[LDA (VWN)] CoPt2NiAl4 in Amm2, +4.5% biaxial strain in the (001) plane: density of states within about 0.2 eV of the Fermi level = 0.574 states/eV per atom
[r2SCAN+SOC] ThAu2Ge2 in P4/nmm, tetragonal (remark: doubtful): density of states within about 0.2 eV of the Fermi level = 0.278 states/eV per atom
[PBE] RuIr2Co3 in P3m1: density of states within about 0.2 eV of the Fermi level = 1.069 states/eV per atom, spin polarisation near the Fermi level = -9.95 %, largest spin moment on one atom = 1.728 μB
[PBE] Sc3YN in Pm-3m, cubic: density of states within about 0.2 eV of the Fermi level = 1.722 states/eV per atom
[rev-vdW-DF2] AlAgCu in Imma, orthorhombic: density of states within about 0.2 eV of the Fermi level = 0.264 states/eV per atom
[LDA] AuInS2 in P3m1: density of states within about 0.2 eV of the Fermi level = 0.175 states/eV per atom, mean Fermi velocity = 3.681 10⁵ m/s
[PW91] Pd in Fm-3m, -2% biaxial strain in the (001) plane: density of states within about 0.2 eV of the Fermi level = 2.154 states/eV per atom, mean Fermi velocity = 2.804 10⁵ m/s, energy relative to the unstrained cell = 5.085 meV/atom, mean in-plane stress, positive in tension = -2.915 GPa
[PBEsol] Cu2MnSn in Ama2, orthorhombic, under uniaxial strain of +1.5% in the [100] direction (remark: not the ground state): density of states within about 0.2 eV of the Fermi level = 0.711 states/eV per atom, spin polarisation near the Fermi level = -32.80 %, largest spin moment on one atom = 2.729 μB, energy relative to the unstrained cell = 1.593 meV/atom, uniaxial stress, positive in tension = 2.199 GPa; vs experiment: unstrained Cu2MnSn (Heusler, Fm-3m): ordered moment 4.1 μB (for Mn)
[PBE] PdAuSn8 in C222, orthorhombic, (100) in-plane biaxial strain of +3% (remark: doubtful): density of states within about 0.2 eV of the Fermi level = 0.474 states/eV per atom, energy relative to the unstrained cell = 8.028 meV/atom
[PBE] RuCu2Co2 in I4/mmm, tetragonal: density of states within about 0.2 eV of the Fermi level = 0.978 states/eV per atom, spin polarisation near the Fermi level = -34.51 %, largest spin moment on one atom = 1.640 μB
[PBE] AgCo3 in Pmmm, orthorhombic, using the FeCo3 cell parameters: density of states within about 0.2 eV of the Fermi level = 0.941 states/eV per atom, mean Fermi velocity = 3.163 10⁵ m/s, spin polarisation near the Fermi level = -69.66 %, largest spin moment on one atom = 1.596 μB
[PBE] TaTiMo2 in P2/m, monoclinic: density of states within about 0.2 eV of the Fermi level = 1.173 states/eV per atom, mean Fermi velocity = 3.861 10⁵ m/s, Drude plasma energy (mean over directions) = 6.576 eV, resistivity times mean free path, ρλ (mean over directions) = 5.715 10⁻¹⁶ Ω m²
[PBE] VRuO4 in Cmmm, on the lattice of NbRuO4: density of states within about 0.2 eV of the Fermi level = 0.962 states/eV per atom, largest spin moment on one atom = 0.002 μB
[LDA] NiIrCu in I4mm, tetragonal, pressurized to 3 GPa: density of states within about 0.2 eV of the Fermi level = 1.321 states/eV per atom, mean Fermi velocity = 2.632 10⁵ m/s
[LAK] Ta3NbP4 in P3m1 (remark: doubtful): density of states within about 0.2 eV of the Fermi level = 0.420 states/eV per atom
[PBE] L12 YAl3 in Pm-3m, cubic: density of states within about 0.2 eV of the Fermi level = 0.316 states/eV per atom, mean Fermi velocity = 7.780 10⁵ m/s
[SCAN] Cr2CN in P-6m2, hexagonal, -4.5% [0001] uniaxial strain, lateral dimensions fixed: density of states within about 0.2 eV of the Fermi level = 0.433 states/eV per atom
[PBE] IrCo7 in P-6m2, hexagonal, (0001) in-plane biaxial strain of +3%: density of states within about 0.2 eV of the Fermi level = 1.070 states/eV per atom, spin polarisation near the Fermi level = -38.56 %, largest spin moment on one atom = 1.672 μB
[rSCAN] LiMg2Hg in Fm-3m, cubic: density of states within about 0.2 eV of the Fermi level = 0.241 states/eV per atom, mean Fermi velocity = 11.62 10⁵ m/s
[PBE] MgHg in R-3m, rhombohedral: density of states within about 0.2 eV of the Fermi level = 0.404 states/eV per atom, mean Fermi velocity = 10.85 10⁵ m/s
[PBEsol] WGeSi in Cmcm, orthorhombic, under biaxial strain of +2% in the (010) plane, other dimensions fixed (remark: doubtful): density of states within about 0.2 eV of the Fermi level = 0.155 states/eV per atom
[LAK] KNi2Se2 in I4/mmm, tetragonal: density of states within about 0.2 eV of the Fermi level = 1.053 states/eV per atom
[PBEsol] SnSiTe in P4/nmm, tetragonal, (001) in-plane biaxial strain of +1.6%: density of states within about 0.2 eV of the Fermi level = 0.423 states/eV per atom
[PBEsol] Mn2FePtNi4 in Pmm2, orthorhombic, under biaxial strain of +3% in the (010) plane, other dimensions fixed: density of states within about 0.2 eV of the Fermi level = 1.190 states/eV per atom, spin polarisation near the Fermi level = 8.00 %, largest spin moment on one atom = 3.308 μB, mean in-plane stress, positive in tension = 10.39 GPa